Calculated properties

[DFT (PBEsol)] ordered AgGa0.5In0.5S2 (#82): shear modulus (Hill average) = 18.65 GPa, Young's modulus (Hill average) = 51.24 GPa, elastic constant C11 = 84.02 GPa, elastic constant C12 = 60.82 GPa, elastic constant C13 = 59.67 GPa
[DFT (PBEsol)] Al4NP2As (P-4m2) (remark: without LO-TO splitting): highest zone-center phonon frequency = 504 cm⁻¹
[vdW-DF2] Ta10CoRh (#139): volume = 18.3 Å³ per atom
[r2SCAN+D3(BJ)] CuAuS4Cl2 (#5): mean distance from Au to its 4 nearest neighbours = 2.412 Å, mean distance from Cu to its 4 nearest neighbours = 2.266 Å
[DFT-LDA] LiLuSiCO6 (R3): volume = 10.8 Å³ per atom
[DFT (PBEsol)] ordered Ti0.5Hf0.5Cr2 (#216): lowest optical phonon at the zone centre (negative if imaginary) = 177.7 cm⁻¹
[MACE-MPA-0 (machine-learned potential)] Ba4SrO5 (I4/m): elastic constant C44 = 35.01 GPa, Poisson's ratio (Hill average) = 0.265, longitudinal speed of sound in a polycrystal = 4.502 km/s, transverse speed of sound in a polycrystal = 2.547 km/s, elastic Debye temperature = 305.7 K
[SCAN+rVV10] Zn3Ga3SbAs2S3 (Cm) (remark: doubtful: it includes the strain energy of another functional's geometry): formation energy = -0.55 eV per atom
[PET-OMat-S+D3(BJ) (machine-learned potential)] In3Ga2Al2As7 (R3m): elastic constant C44 = 25.84 GPa, Poisson's ratio (Hill average) = 0.291, Vickers hardness (empirical estimate) = 4.512 GPa, longitudinal speed of sound in a polycrystal = 4.507 km/s, transverse speed of sound in a polycrystal = 2.447 km/s, elastic Debye temperature = 277.1 K
[PET-OMat-S (machine-learned potential)] Pb4AsI5 (#12): bulk modulus = 12 GPa
[r2SCAN meta-GGA] ZrNb3Al2C2 (#156): resistivity from phonons at 300 K (in the basal plane) = 23.44 μΩ cm, resistivity from phonons at 300 K (along c) = 84.93 μΩ cm, electron-phonon coupling constant λ = 0.389, electrons' mean free path at 300 K = 6.226 nm
[r2SCAN meta-GGA] V3Cu2 (#139), pressure: 4 GPa: density of states within about 0.2 eV of the Fermi level = 0.686 states/eV per atom
[DFT (PBEsol)] ScZr3C (#221): bulk modulus = 125 GPa
[r2SCAN meta-GGA] AlBN2 (Pmc21), at 2 GPa: longest distance from Al to its first shell of neighbours = 1.878 Å, change in volume = -0.717 %
[rMS-RPBEl] InAl5P4As2 (#156): calculated smallest direct gap = 1.633 eV
[DFT (PBEsol)] ordered AlP0.5As0.25Sb0.25 (#156) (remark: without LO-TO splitting): highest zone-center phonon frequency = 441 cm⁻¹
[r2SCAN meta-GGA] Ni2InSn (#194): formation energy = -0.14 eV per atom
[r2SCAN meta-GGA] Zr2Mo (C2/m): density of states within about 0.2 eV of the Fermi level = 1.303 states/eV per atom, mean Fermi velocity = 3.334 10⁵ m/s, Drude plasma energy (mean over directions) = 5.093 eV, resistivity times mean free path, ρλ (mean over directions) = 8.144 10⁻¹⁶ Ω m²
[DFT (PBEsol)] YCuSnSe2S (#9), (100)-plane biaxial strain: +2.4%, cell clamped out of plane: energy relative to the unstrained cell = 7.829 meV/atom, mean in-plane stress, positive in tension = 2.193 GPa
[SevenNet-l3i5 (machine-learned potential)] ordered Sn0.5Ge0.125Si0.375 (#160), under +2.25% shear between [1-100] and [0001]: lowest optical phonon at the zone centre (negative if imaginary) = 21.92 cm⁻¹
[PET-OMat-S+D3(BJ) (machine-learned potential)] ZrSe2 (#166), under biaxial strain of +0.75% in the (0001) plane: energy relative to the unstrained cell = 1.011 meV/atom, mean in-plane stress, positive in tension = 0.874 GPa
[SevenNet-l3i5+D3(BJ) (machine-learned potential)] LiAg3HfSe4 (#215) (remark: without LO-TO splitting): highest zone-center phonon frequency = 206 cm⁻¹
[DFT (PBEsol)] ZrRu3O8 (Immm): formation energy = -1.61 eV per atom
[DFT-LDA] ordered KNaSe0.5Te0.5 (#99): mean electron effective mass = 0.22 electron masses
[r2SCAN+D4] Ca2CdO3 (#164), lattice fixed to that of Ca2MgO3: lowest optical phonon at the zone centre (negative if imaginary) = 135.9 cm⁻¹, mean electronic relative permittivity = 3.963, long-wavelength refractive index (mean over directions) = 1.991, birefringence (extraordinary less ordinary index) = -0.017
[PET-OMat-S (machine-learned potential)] L12 Fe3Ga, (001)-plane biaxial strain: +2%, cell clamped out of plane (remark: without LO-TO splitting): highest zone-center phonon frequency = 258 cm⁻¹
[r2SCAN meta-GGA] C15 NdIr2: density of states within about 0.2 eV of the Fermi level = 1.716 states/eV per atom, spin polarisation near the Fermi level = 76.68 %, largest spin moment on one atom = 2.981 μB
[DFT (PBEsol)] NiGeN2 (#194) (remark: without LO-TO splitting): highest zone-center phonon frequency = 691 cm⁻¹
[HISS+SOC] ordered InP0.25As0.25Sb0.5 (#115): calculated band gap = 0.40 eV
[DFT (PBEsol)] Zr2N (#141), under biaxial strain of +4.5% in the (001) plane: volume = 16.8 Å³ per atom
[MACE-MPA-0 (machine-learned potential)] CuGeP2 (#122): shear modulus (Hill average) = 29.31 GPa, Young's modulus (Hill average) = 77.61 GPa, elastic constant C11 = 96.12 GPa, elastic constant C12 = 66.22 GPa, elastic constant C13 = 59.30 GPa, elastic constant C33 = 99.03 GPa
[r2SCAN-L] Ir2CuAgAl4 (#21): volume = 14.0 Å³ per atom